First-principles data

baddeleyite-type HfO2, W-Al pair (W_Hf–Al_Hf), charge 0, spin 1/2, about C1 symmetry, nucleus: O with 1 W at 1.99 Å and 2 Hf at 2.09 to 2.15 Å, 1.99 Å from the atom with the most spin by r2SCAN on HSE06 geometries (remark: in a test radical the isotropic part was over 25% off the all-electron value) -> isotropic ¹⁷O hyperfine coupling a -4.25 MHz, axial ¹⁷O hyperfine coupling b (A∥ = a + 2b) -4.52 MHz
tetragonal O3SrTi (I4/mcm), Ru atom occupying a Ti lattice site (Ru_Ti), charge +1, spin 3/2, about C1 symmetry, nucleus: O with 1 Ru at 1.90 Å, 1 Ti at 2.09 Å and 2 Sr at 2.72 Å, 1.9 Å from the atom with the most spin by DD-PBE0 on HSE06 geometries (remark: some of the distortion may be the host's own) -> isotropic ¹⁷O hyperfine coupling a -3.42 MHz, axial ¹⁷O hyperfine coupling b (A∥ = a + 2b) 5.36 MHz, quadrupole coupling eQVzz/h of ¹⁷O -4.28 MHz, net spin on the atom (in its Voronoi cell) 0.183 electrons
monoclinic Ga2O3, Bi atom occupying a Ga lattice site (Bi_Ga), charge +1, spin 1/2, on the Ga site with 6 O at a mean 2.00 Å, about Cs symmetry, nucleus: O with 3 Ga at 1.89 to 2.12 Å and 1 Bi at 2.25 Å, 2.25 Å from the atom with the most spin, mean of 2 alike by PBEsol on HSE06 geometries -> isotropic ¹⁷O hyperfine coupling a -40.9 MHz, axial ¹⁷O hyperfine coupling b (A∥ = a + 2b) -13.7 MHz, quadrupole coupling eQVzz/h of ¹⁷O -1.96 MHz, net spin on the atom (in its Voronoi cell) 0.086 electrons
theta-Al2O3, vacancy-N pair (V_Al–N_O), charge -3, spin 1/2, on the Al site with 4 O at a mean 1.77 Å and the O site with 3 Al at a mean 1.83 Å, about Cs symmetry, nucleus: O with 4 Al at 1.78 to 2.06 Å, 2.56 Å from the atom with the most spin by PBEsol on HSE06 geometries -> isotropic ¹⁷O hyperfine coupling a -11.2 MHz, axial ¹⁷O hyperfine coupling b (A∥ = a + 2b) -3.78 MHz, quadrupole coupling eQVzz/h of ¹⁷O -0.94 MHz, net spin on the atom (in its Voronoi cell) 0.022 electrons
sinoite (N2OSi2), O-B pair (O_N–B_Si), charge +1, spin 1/2, about C1 symmetry, nucleus: O with 2 Si at 1.61 to 1.66 Å, 2.73 Å from the atom with the most spin by DD-PBE0 on HSE06 geometries -> isotropic ¹⁷O hyperfine coupling a -9.23 MHz, axial ¹⁷O hyperfine coupling b (A∥ = a + 2b) -3.58 MHz, quadrupole coupling eQVzz/h of ¹⁷O -5.61 MHz, net spin on the atom (in its Voronoi cell) 0.018 electrons
tetragonal O4SiZr (I4_1/amd), vacancy-vacancy pair (V_Si–V_O), charge -1, spin 1/2, about C1 symmetry, nucleus: O with 2 Zr at 2.07 to 2.15 Å and 1 O at 2.23 Å, with the most spin by DD-PBE0 on HSE06 geometries (remark: this charge is never the stable one) -> isotropic ¹⁷O hyperfine coupling a -58.9 MHz, axial ¹⁷O hyperfine coupling b (A∥ = a + 2b) -130 MHz, quadrupole coupling eQVzz/h of ¹⁷O -14.9 MHz, net spin on the atom (in its Voronoi cell) 0.878 electrons
monoclinic O2Zr, Sn atom occupying a Zr lattice site (Sn_Zr), charge -1, spin 1/2, about C1 symmetry, nucleus: O with 2 Zr at 2.03 to 2.12 Å and 1 Sn at 2.10 Å, 2.1 Å from the atom with the most spin by r2SCAN on HSE06 geometries (remark: this charge is never the stable one; in a test radical the isotropic part was over 25% off the all-electron value) -> isotropic ¹⁷O hyperfine coupling a -72.8 MHz, axial ¹⁷O hyperfine coupling b (A∥ = a + 2b) -8.86 MHz
bixbyite In2O3 (Ia-3), F-Hf pair (F_i–Hf_In), charge +1, spin 1/2, on the In site with 6 O at a mean 2.19 Å, about C1 symmetry, nucleus: O with 1 Hf at 2.12 Å, 2 In at 2.13 to 2.34 Å and 1 F at 2.23 Å, with the most spin by PBEsol on HSE06 geometries (remark: a lower, rearranged state exists) -> isotropic ¹⁷O hyperfine coupling a -31.0 MHz, axial ¹⁷O hyperfine coupling b (A∥ = a + 2b) -95.6 MHz, quadrupole coupling eQVzz/h of ¹⁷O -8.15 MHz, net spin on the atom (in its Voronoi cell) 0.632 electrons